Computed values

We ran r²SCAN+rVV10 on a surface Ir atom (bonded to H and 9 Ir; level with the adsorbate-free surface's top heavy atom; one of 2 alike) beside reacted dicobalt hexacarbonyl tert-butylacetylene (split into C10H9Co2O4 (on Ir), 2 × CO (on Ir) and H (on Ir)) on clean Ir(111) surface (coverage 0.63 per nm²) (remark: other products may be lower) and found that its internuclear distance of the iridium-hydrogen bond is 1.94 Å, its Ir-Ir bond length (min) is 2.66 Å and its longest Ir–Ir bond is 2.78 Å.